- the reaction Mo(PF2)2(PF3)* → Mo(PF2)2* + PF3* on Mo(110): rev-vdW-DF2 (remark: this method missed its lab check; a ligand is bound by another atom than usual; the saddle is mainly another motion than the bond's breaking; a reactant or product has no intact minimum; further bonds break past the saddle) activation energy (Ea) relative to the adsorbed reactant state 0.06 eV
- loss of one H atom from adsorbed CH3NH2 to the Al/Sc-terminated Al3Sc(111) surface, leaving CH3NH* and H*: RPBE//rev-vdW-DF2 activation energy (Ea) relative to the adsorbed reactant state 1.27 eV, ETS − E(gas-phase reactant) 0.62 eV
- elementary step CH2CCH* → CH2C* + CH* on θ-CuAl2(001) with Al termination: rev-vdW-DF2 (remark: this method missed its lab check) activation energy (Ea) relative to the adsorbed reactant state 1.81 eV
- elementary step TiCl3* → TiCl2* + Cl* on the Al-terminated (110) surface of γ-TiAl: rev-vdW-DF2 (remark: this method missed its lab check) activation energy (Ea) relative to the adsorbed reactant state 0.40 eV
- loss of one H atom from adsorbed N(CH3)2 to the W(110) surface, leaving CH3NCH2* and H*: optB88-vdW//rev-vdW-DF2 (remark: the same calculation in rev-vdW-DF2 missed its lab check) activation energy (Ea) relative to the adsorbed reactant state 0.57 eV
- surface reaction CH3OH* → CH3* + OH* on the N termination of ε-phase TaN(10-11): RPBE//rev-vdW-DF2 activation energy (Ea) relative to the adsorbed reactant state 1.13 eV, ETS − E(gas-phase reactant) 0.27 eV
- the reaction SiH3SiH* → SiH3* + SiH* on Si-terminated TaSi2(10-12): rev-vdW-DF2 (remark: this method missed its lab check) activation energy (Ea) relative to the adsorbed reactant state 0.61 eV
- step with initial state CH* and final state C* + H* on Ru (10-11): rev-vdW-DF2 (remark: this method missed its lab check) activation energy (Ea) relative to the adsorbed reactant state 0.90 eV
- CHOH* dissociation to CH* and OH* on the silicon-terminated (021) surface of C49-phase TiSi2 (a < c < b setting): rev-vdW-DF2 (remark: this method missed its lab check) activation energy (Ea) relative to the adsorbed reactant state 0.66 eV
- SiH3N(CH3)2* → N(CH3)2* + SiH3* on Si-terminated NiSi2(111): RPBE//rev-vdW-DF2 (remark: only an estimate, as no saddle converged; the reactant is unbound in this method, so this means little) activation energy (Ea) relative to the adsorbed reactant state 0.40 eV
- H atom transfer from adsorbed COH to the Si-terminated Mo5Si3(110) surface, leaving CO*: RPBE//rev-vdW-DF2 activation energy (Ea) relative to the adsorbed reactant state 1.11 eV
- the reaction CCHCHCHCCHCHC* → CHCHCHC* + CCHCHC* on Rh(111) precovered with 4.0 N per nm², 1.01 nm² cell: r2SCAN+rVV10//rev-vdW-DF2 (remark: the same calculation in rev-vdW-DF2 missed its lab check on clean surfaces' barriers; the layer rearranges into a higher form than its reference, and a lower one may exist; the slab's lower magnetic state isn't used) activation energy (Ea) relative to the adsorbed reactant state 1.49 eV, transition-state energy relative to the separately adsorbed products 0.95 eV, transition-state destabilisation relative to the clean surface, both energies referenced to the gas (positive = less stable) 1.13 eV
- loss of one Cl atom from adsorbed Al(CH3)2Cl to the Al/Ir-terminated IrAl(110) surface, leaving Al(CH3)2* and Cl*: r2SCAN+rVV10//rev-vdW-DF2 (remark: the same calculation in rev-vdW-DF2 missed its lab check) activation energy (Ea) relative to the adsorbed reactant state 0.50 eV, ETS − E(gas-phase reactant) -1.70 eV
- Co(CH3N(CH2)CH2CH2N(CH3)CH3)Cl2(ad) → CoCl2(ad) + CH3N(CH2)CH2CH2N(CH3)CH3(ad) on CoSi2(111) (Si-terminated): optB88-vdW//rev-vdW-DF2 (remark: the same calculation in rev-vdW-DF2 missed its lab check; the saddle has no imaginary mode on a rigid slab; the saddle is mainly another motion than the bond's breaking) activation energy (Ea) relative to the adsorbed reactant state 0.23 eV
- decomposition of adsorbed Ni(CH2CHCH2)2 to adsorbed Ni(CH2CHCH2) and adsorbed CH2CHCH2 on the Ni(111) surface: r2SCAN+rVV10//rev-vdW-DF2 (remark: the same calculation in rev-vdW-DF2 missed its lab check; close to its periodic image, so may depend on the cell's size; it probably has a faster way to split; DFT didn't follow the whole path) activation energy (Ea) relative to the adsorbed reactant state 0.38 eV, ETS − E(gas-phase reactant) -1.96 eV
- reaction Al(CH3CH(CH2)CH3)* → Al* + CH3CH(CH2)CH3* on Al/Ni-terminated NiAl(110): r2SCAN+rVV10//rev-vdW-DF2 (remark: the same calculation in rev-vdW-DF2 missed its lab check; the saddle has no imaginary mode on a rigid slab) activation energy (Ea) relative to the adsorbed reactant state 1.65 eV
- surface reaction SiHN(C(CH3)(NCH3))(CH3)(ads) → Me-amd(ads) + SiH(ads) on RhSi(011) (MnP structure, Si termination, b < a < c), Me-amd: N,N'-dimethylacetamidinate: rev-vdW-DF2 (remark: this method missed its lab check; the saddle has no imaginary mode on a rigid slab) activation energy (Ea) relative to the adsorbed reactant state 0.72 eV
- dissociation of adsorbed CHCHCHCHC into adsorbed CHCHCHC and adsorbed CH on the Ru/Si-terminated (110) surface of CsCl-type RuSi: r2SCAN+rVV10//rev-vdW-DF2 (remark: the same calculation in rev-vdW-DF2 missed its lab check; the surface itself rearranges) activation energy (Ea) relative to the adsorbed reactant state 1.22 eV
- the reaction SiCl2CH3* → SiClCH3* + Cl* on Ni-terminated δ-Ni2Si(100) (axes b < a < c): RPBE//rev-vdW-DF2 activation energy (Ea) relative to the adsorbed reactant state 0.24 eV
- C2H4(ads) → 2 CH2(ads) on RhAl(110) with Al/Rh termination: optB88-vdW//rev-vdW-DF2 (remark: the same calculation in rev-vdW-DF2 missed its lab check) activation energy (Ea) relative to the adsorbed reactant state 1.97 eV, ETS − E(gas-phase reactant) 0.94 eV
- the reaction Co(CH2CHCH)* → Co* + CH2CHCH* on Al/Co-terminated CoAl(110): optB88-vdW//rev-vdW-DF2 (remark: the same calculation in rev-vdW-DF2 missed its lab check; the program warned about an electronic state) activation energy (Ea) relative to the adsorbed reactant state 0.33 eV
- loss of one O atom from adsorbed CH3CO to the Co(0001) surface, leaving CH3C* and O*: r2SCAN+rVV10//rev-vdW-DF2 (remark: the same calculation in rev-vdW-DF2 missed its lab check) activation energy (Ea) relative to the adsorbed reactant state 0.64 eV
- reaction OSiO(a) → SiO(a) + O(a) on PtSi(011), Si termination, b < a < c axis convention: r2SCAN+rVV10//rev-vdW-DF2 (remark: the same calculation in rev-vdW-DF2 missed its lab check) activation energy (Ea) relative to the adsorbed reactant state 1.84 eV
- the reaction CCO* → CO* + C* on Ir(211): rev-vdW-DF2 (remark: this method missed its lab check) activation energy (Ea) relative to the adsorbed reactant state 0.35 eV
- SiH3Cl(a) → SiH2Cl(a) + H(a) on Si-terminated t-MoSi2(112) predosed to a coverage of 12.1 O atoms/nm², 1.24 nm² cell: r2SCAN+rVV10//rev-vdW-DF2 (remark: the same calculation in rev-vdW-DF2 missed its lab check on clean surfaces' barriers; the surface itself rearranges; the layer has a lower arrangement that the search missed; may include a further rebuilding of the surface) activation energy (Ea) relative to the adsorbed reactant state 1.55 eV, transition-state energy relative to the separately adsorbed products 1.89 eV
- Cl atom transfer from adsorbed SiBr2Cl to the Si-terminated (112) surface of tetragonal WSi2, leaving SiBr2*: RPBE//rev-vdW-DF2 activation energy (Ea) relative to the adsorbed reactant state 0.55 eV
- the reaction dmap* → CH3N(CH3)CH2C(CH3)O* + H* on Cu(111), dmap: 1-dimethylamino-2-propoxide: r2SCAN+rVV10//rev-vdW-DF2 (remark: the same calculation in rev-vdW-DF2 missed its lab check) activation energy (Ea) relative to the adsorbed reactant state 1.28 eV